DFT results

LDA on r2SCAN+rVV10 geometries gives an unsupported (011) nanosheet comprising 16 cationic layers of m-ZrO2 (P21/c) (clean surface) (remark: not checked against measurements) a surface energy (mean of both faces) of 1.69 J m⁻², an excess energy over the monoclinic bulk crystal (space group P21/c) of 250.1 meV per cation and a magnitude of the vacuum-level step across the film of 0.00 eV.
r2SCAN+rVV10 predicts that adsorbed SiH3Cl on bare W(110) (coverage 0.88 per nm², reacted: split into SiH3 (on W) and Cl (on W), 1 Si-Cl bond opened) (remark: this method missed its lab check; other products may be lower) has a ΔE_ads, reactive, from the gas phase (exothermic < 0) of -3.88 eV.
ωB97M-V/SMD//B3LYP-D4 gives the third intermediate in the aqueous cleavage of the Si-N bond of Si(OSiH3)2(OH)-NHSiH3 (a cluster model of silicon oxynitride) by F⁻ (3 further explicit waters, etchant at 1 mol/L, associative path; at this point: adduct) a Wiberg bond index of the Si–N bond to the leaving group of 0.34, an IAO atomic charge at the Si centre of 1.85 e, a charge of the departing N atom in the intrinsic atomic orbital basis of -0.94 e and a WBI of the newly formed Si–F bond of 0.48.
r2SCAN+rVV10 predicts that 1,2,4-triazole adsorbed on amorphous SiO2 with 2.1 OSiMe3 and 2.1 OH per nm² (coverage 0.69 per nm², intact) (remark: distant slab atoms move, so it may depend on the cell's size; one small patch, and a learned potential made the glass; the surface is metastable, as it has a lower form) has a net QTAIM charge of the adsorbate of 0.03 e and an adsorbate-induced shift of the vacuum level of 0.01 eV.
r2SCAN ΔSCF predicts that an O atom (neighbours In at 2.11 Å (which has 6 O), In at 2.13 Å (4 O), In at 2.18 Å (6 O), In at 2.26 Å (5 O); 2.7 Å from the defect) at an O vacancy holding two H (charge 0; as two H on metals; the missing O was bonded to 4 In; nearest metals In at 2.1 Å, In at 2.2 Å, In at 2.3 Å, In at 2.3 Å and In at 3.4 Å) in non-crystalline In–Ga–Zn oxide with [In]:[Ga]:[Zn] = 10:1:1 (remark: not checked against measurements; a learned potential made the glass) has an O 1s chemical shift in binding energy, referenced to the average of all O sites in the defect-free film of 0.11 eV.
ωB97M-V without VV10//ωB97X-D3(BJ) gives gaseous MoH(CO)4 (name: tetracarbonylhydridomolybdenum) a permanent electric dipole moment of 2.43 D.
transition-state theory on rev-vdW-DF2//r2SCAN+rVV10 gives the reaction Ge-H* + HfCl4 → Ge-HfCl3* + HCl (ligand exchange on a hydrogen-ended surface) on H-terminated Ge(100)-(2×1) with one H per dimer atom (1.28 nm² supercell) (remark: not checked against measurements; the products lie above the transition state) a lg(k/s⁻¹), adsorbed state → TS, at 300 °C of 1.2 and a lg(k/s⁻¹), adsorbed state → TS, at 400 °C of 2.9.
r2SCAN+rVV10 predicts that HCOOH adsorbed on Si(100)-(2×1) with one OH and one H per dimer, all OH on the same side of the row (coverage 0.85 per nm², reacted: 1 of its O on 1 Si, its C on 1 Si, inserted into a surface bond, and in the surface 1 Si-Si bond opened) (remark: not checked against measurements; other products may be lower) has a ΔE_ads, reactive, from the gas phase (exothermic < 0) of -1.04 eV.